DFT results

Crystal; Symmetry; System; Method; Remark; Result; experiment
KTaSe3; Pm-3m; -; DFT (PBE); -; "mass density 5.661 g/cm^3; nearest-neighbor distance averaged over all atoms 2.771 Å; lattice parameter a 5.118 Å; average distance from the Se site to its 2 nearest neighbors 2.559 Å"; -
rutile tin(IV) oxide; -; -; GW (G₀W₀@PBE); -; theoretical direct band gap 2.603 eV; band gap = 3.5 eV (rutile)
Mg2Co3Ni3C2; P4mm; -; DFT (PBEsol); -; average volume per atom 10.5 A^3/atom; -
MgHgZn2Te4; P-4m2; -2.25% uniaxial deformation along [100]; PET-OMat-S (machine-learned potential); -; "strain energy per atom 2.366 meV/atom; uniaxial stress σ (positive in tension) -1.063 GPa"; -
HfSi; Pm-3m; -; DFT (PBEsol); -; "mass density 9.928 g/cm^3; nearest-neighbor distance averaged over all atoms 2.821 Å; lattice parameter a 3.257 Å; closest interatomic contact involving hafnium 2.821 Å"; HfSi (FeB type, Pnma): density = 10.27 g/cm³
Li8ZrO6; R-3; -; DFT (PBEsol); -; "lattice parameter a 5.458 Å; length of lattice vector c 15.42 Å; mass density 3.040 g/cm^3; nearest-neighbor distance averaged over all atoms 1.929 Å"; density = 2.99 g/cm³
Ta3VO10; Pm; +1.6% biaxial strain in the (001) plane, other dimensions held; SevenNet-l3i5 (machine-learned potential); -; "strain energy per atom 7.232 meV/atom; direction-averaged in-plane stress σip (positive for tension) 4.929 GPa"; -
CoZn2O3; Cm; -; DFT (PBEsol); -; maximum atom-resolved spin moment 2.375 Bohr magnetons; -
SnSSe; P3m1; -; r2SCAN+rVV10; -; "G_VRH 20.43 GPa; Young's modulus (Voigt–Reuss–Hill average) 50.98 GPa; stiffness matrix element C11 121.7 GPa; stiffness matrix element C12 33.31 GPa; stiffness matrix element C13 11.41 GPa"; -
WSSe; -; 2D sheet, biaxial in-plane strain ε = +1.2%; DFT (PBEsol); without LO-TO splitting; highest Γ-point phonon frequency 414 1/cm; -
Mo3FeN4; P2/m; -; LAK; -; net magnetization 0.44 μ_B/atom; -
TaHf5C4Si2; P-3m1; -; LDA (VWN); -; theoretical electronic band gap 0.00 eV; -
VRuO4; Cmmm; (001) plane strained biaxially by +1%; DFT (PBE); -; "N(E) within ~0.2 eV of EF 0.598 states/eV per atom; strain energy per atom 2.347 meV/atom; direction-averaged in-plane stress σip (positive for tension) 4.135 GPa"; -
AuZr2; I4/mmm; -; DFT (PBEsol); -; "N(E) within ~0.2 eV of EF 0.531 states/eV per atom; average Fermi velocity 4.325 10⁵ m/s"; -
In2TeS; R-3m; -; DFT-LDA; -; "N(E) within ~0.2 eV of EF 0.467 states/eV per atom; average Fermi velocity 7.616 10⁵ m/s"; -
C (carbon); Fd-3m; (110) plane strained biaxially by +1%; DFT (PBE); -; softest optical mode frequency at q = 0 (negative if unstable) 1257 1/cm; -
Hg2Fe2Nb2O9; P-3c1; -; PBE+U; -; "lattice parameter a 5.262 Å; length of lattice vector c 17.66 Å"; -
4H-zinc monosulfide; -; under +4.5% shear between [11-20] and [1-100]; DFT (PBEsol); -; theoretical electronic band gap 2.01 eV; unstrained ZnS (4H, P63mc): band gap = 3.85 eV
Si5C4Ge; P3m1; at 12 GPa; MACE-MPA-0 (machine-learned potential); -; average volume per atom 11.3 A^3/atom; -
HfSO5; Pnma; -; DFT (PBE); -; bulk modulus K 105 GPa; -
SnC2Si9; P3; (0001) plane strained biaxially by +1%; DFT (PBE); -; average volume per atom 17.8 A^3/atom; -
cubic barium metatitanate; -; -; DFT (PBEsol); -; softest optical mode frequency at q = 0 (negative if unstable) -197.3 1/cm; -
InGa3Se3S; P3m1; (0001) plane strained biaxially by -1%; PBE+D3(BJ); -; me* 0.13 mₑ; -
ErNbO4 (erbium orthoniobate); I-4m2; -; DFT (PBEsol); -; "N(E) within ~0.2 eV of EF 1.635 states/eV per atom; DOS spin polarization near EF -100 %; maximum atom-resolved spin moment 2.844 Bohr magnetons"; -